With RPBE//r2SCAN+rVV10, we obtain for the reaction Al* + 3 F* + 3 NH3(g) → Al vacancy + Al(NH2)3(g) + 3 HF(g) at a top Al atom (originally bonded to 3 O and 3 F) on fluorinated α-phase Al2O3(0001) with 15.3 F per square nanometre (1.37 nm² cell) (remark: r2SCAN+rVV10 missed its lab check on which materials etch) an energy of the overall reaction per atom removed of 5.46 eV.
With LAK on r2SCAN geometries, we obtain for an O atom (bonded to 2 Ga and 1 Zn at 1.81 to 1.95 Å) in amorphous ternary oxide containing gallium and zinc in a mole ratio of 1 to 1 (defect-free, quenched sample 3) (remark: such values missed their lab check; a learned potential made the glass) a ¹⁷O C_Q of 5.76 MHz.
Calculations on initially clean monoclinic WO3(001) with 5.5 × 10¹⁴ O atoms per cm² replaced, each by 2 Cl atoms (1.08 nm² cell) with r2SCAN+rVV10 (remark: a rebuilt layer, which a real surface needn't reach) yield a valence-band maximum (VBM) of the upper half-slab on the absolute vacuum scale of -7.70 eV and a LUMO energy of the top half of the slab with respect to the vacuum level of -6.44 eV.
With r2SCAN ΔSCF on r2SCAN+rVV10 geometries, we obtain for a surface Hf atom (bonded to 5 O, and to Cl of the adsorbate; 0.9 Å below the adsorbate-free surface's top heavy atom; Hf-O 1.93 to 2.18 Å, Hf-adsorbate Cl 2.79 Å) beside reacted Si2Cl6 (split into Cl4Si2 (on O) and 2 × Cl (on Hf)) on bare monoclinic HfO2(001) (coverage 0.95 per nm²) (remark: its lab check passed, but had no case like this; the surface is metastable, as it has a lower form; its calibration, in a metal, may not carry over; other products may be lower; less sure for a transition metal in a compound) a binding energy Eb of the hafnium 4f7/2 level with respect to the vacuum level of the surface without adsorbates (calibrated to one measured line) of 22.29 eV.
Calculations on MoO2Cl2 on Si(111) terminated by one OH group per surface Si atom (coverage 0.87 per nm², intact) with r2SCAN+rVV10 (remark: the gap nearly closes, so it's sensitive to the cell and method; an idealized termination; at best metastable, as a reacted form is lower in r2SCAN+rVV10) yield an E_vac(after adsorption) − E_vac(before adsorption) of 0.61 eV.
With r2SCAN on HSE06 geometries, we obtain for cadmium incorporated on the gallium sublattice next to the gallium self-interstitial (Cd_{Ga}–Ga_{i}) in wurtzite GaN (charge +1, spin 1/2, about Cs symmetry, nucleus: N with 4 Ga at 1.94 to 1.95 Å, 4.88 Å from the atom with the most spin) (remark: this charge is never the stable one; the sign means little, as η is near 1) a CQ(¹⁴N) of 0.19 MHz.
With PBEsol on HSE06 geometries, we obtain for Ge on Y's site next to N on O's site in cubic Y2O3 [Ia-3] (charge +1, spin 1/2, on the Y site with 6 O at a mean 2.28 Å, about C1 symmetry, nucleus: Ge with 3 O at 1.82 to 1.83 Å and 1 N at 1.86 Å, part of the defect, 1.86 Å from the atom with the most spin) an e²qQ/h of ⁷³Ge of 34.2 MHz and a Voronoi spin population of the atom of -0.008 electrons.
Calculations on (110) cleavage of ZnTe [#216] (cut between atomic planes 2.16 Å apart, with Zn and Te outermost on both sides) with r2SCAN+rVV10 on r2SCAN geometries (remark: not checked against measurements) yield a relaxed work of separation W_sep in the 1×1 surface cell (both surfaces combined) of 0.876 J m⁻², an unrelaxed cleavage energy (total for both faces) of 1.512 J m⁻² and a critical stress σc for rigid cleavage, estimated at the r²SCAN peak-stress opening of 9.45 GPa.
Calculations on the reaction Sn-O + HF → Sn-F + H-O of one molecule with one Sn-O bond in amorphous ZnSnO3 (at one 2.08 Å bond picked as typical, with the attacked Sn bonded to 6 O, and the leaving O to 2 Zn and 2 Sn at angles of 100°, 102° and 129° to the bond, before the molecule comes) with r2SCAN+rVV10 (remark: a learned potential made the glass) yield a net atomic charge on the attacked Sn (Bader) of 2.52 e and a Bader charge on the leaving O atom of -1.29 e.
With r2SCAN + Landauer transport, we obtain for F at the Σ13 (510)[001] symmetric tilt grain boundary in bcc W (interstitial, 3.91 solute atoms per nm²) (remark: this method missed its lab check on pure metals' clean boundaries; may not be converged) a ΔγGB (specific resistance change from the clean GB) of 1.21 fΩ m², an area-normalized resistance of 2.00 fΩ m², a mean electron reflection probability of 63.7 % and a specific Landauer conductance (per unit area) of 0.3192 ×10¹⁵ S/m².
Calculations on the band of the O-H stretch of hydrogen-bonded OH bonded to Ta (one mode per cell) at the reacting site after the step Ta-O-H* + HfCl4 → Ta-O-HfCl3* + HCl (earlier: TaCl5 binds at O-H and loses Cl as HCl, then H2O replaces the grafted group's Cl with OH, releasing HCl (four times)) on α-cristobalite SiO2(101) slab bearing 4.9 single silanols (≡Si-OH) per square nanometer of surface (1.6 nm² cell) with PBEsol (remark: the product may have lower forms) yield a mean bond distance of the stretching bonds of 0.999 Å.
With HSE06 on r2SCAN geometries, we obtain for an In atom (neighbours O at 2.11, 2.12 and 2.18 Å; nearest metal Zn at 2.85 Å; 1.72 Å from the defect) with the most spin in its sphere at an O vacancy with one H 2.7 Å away (charge 0; as H on metal; the missing O was bonded to 1 In and 2 Zn; the metals nearest to the vacant site are In at 1.7 Å, Zn at 2.2 Å, Zn at 2.5 Å, Zn at 2.6 Å and Zn at 3.1 Å) in amorphous ternary oxide containing indium and zinc in a mole ratio of 1 to 5 (remark: a learned potential made the glass; this form is never the stable one in HSE06) a l = 0 component of the spin population in the atom's PAW augmentation sphere of 0.165 electrons, a p-electron spin moment of the atom within its PAW sphere of 0.101 electrons and a net spin of d character in the atom's projector augmented-wave sphere of 0.003 electrons.
With RPBE//rev-vdW-DF2, we obtain for Ru(CH2CHCHCH2)(PhEt) adsorbed on Ru(10-15) precovered with 5.9 CO per nm² (1.69 nm² cell, PhEt: ethylbenzene) (remark: the same calculation in rev-vdW-DF2 missed its lab check on clean surfaces; an adsorbed state may be short-lived) an adsorption energy E_ads (negative = bound) of 0.07 eV and an adsorption energy difference from the bare surface (positive if weaker) of 1.82 eV.
With LAK on r2SCAN geometries, we obtain for an H atom (neighbours Ga at 1.58 Å (which has 3 O), In at 2.28 Å (5 O); nearest O at 2.49 and 2.68 Å) at interstitial H (charge -1; as H on metal; nearest metals Ga at 1.6 Å, In at 2.3 Å, In at 2.9 Å, In at 3.5 Å and In at 3.6 Å) in amorphous ternary oxide containing indium and gallium in a mole ratio of 2 to 1 (remark: such values missed their lab check, which had only other elements; a learned potential made the glass; usually not the lowest form at this charge; includes a lasting rearrangement of the glass) a ²H quadrupole coupling constant C_Q of 0.071 MHz and an asymmetry parameter of the nuclear quadrupole interaction of 0.18.
Calculations on the gas-phase oxidative addition Rh(C2H4)(acac) + N2H4 → Rh(C2H4)(acac)(NH2)2 (acac: acetylacetonate) with transition-state theory with Eckart tunneling on ωB97M-V//ωB97X-D3(BJ) (remark: this method missed its lab check on rates; spin-contaminated; may be far slower at low pressure) yield a base-10 logarithm of the limiting high-pressure rate constant k∞ in cm³ molecule⁻¹ s⁻¹ at 100 °C of -22.2, a base-10 logarithm of the limiting high-pressure rate constant k∞ in cm³ molecule⁻¹ s⁻¹ at 200 °C of -20.7, a base-10 logarithm of the limiting high-pressure rate constant k∞ in cm³ molecule⁻¹ s⁻¹ at 300 °C of -19.5 and a base-10 logarithm of the limiting high-pressure rate constant k∞ in cm³ molecule⁻¹ s⁻¹ at 400 °C of -18.7.
Calculations on aluminum incorporated on the zirconium sublattice next to tantalum incorporated on the zirconium sublattice (Al_{Zr}–Ta_{Zr}) in monoclinic ZrO2 (charge -1, spin 1/2, about C1 symmetry, nucleus: O with 1 Ta at 2.02 Å and 2 Zr at 2.12 to 2.14 Å, 2.02 Å from the atom with the most spin) with HSE06 yield an isotropic ¹⁷O hyperfine constant A_iso of 3.25 MHz, an anisotropic ¹⁷O hyperfine coupling constant b (A∥ = a + 2b) of -2.68 MHz, a quadrupolar coupling constant χ of oxygen-17 of -1.49 MHz, a nuclear quadrupole coupling asymmetry η of 0.46 and a Voronoi spin population of the atom of 0.024 electrons.